Formula  System  Theory  Remark  Thermodynamic charge-state transition energy (+2/+1) measured from the valence band top of 4H-SiC [eV]
O vacancy near the nitrided SiO₂/4H-SiC interface (polar faces)  3.0 Å into the amorphous SiO2 from interface 1, the Si face, (0001), of 4H-SiC against nitrided SiO2, at a site bonded to 2 Si  HISS  one site in one model; a metastable level in HSE06; a lower state of another sort isn't counted; the same calculation in HSE06 missed its lab check  1.49